DFT results

At the r²SCAN level, the (110) surface of NbRh2Al (space group P4/mmm) (4.1 Å film) shows a near-Fermi-level density of states (DOS, window half-width ≈ 0.2 eV) of 0.928 states/eV per atom.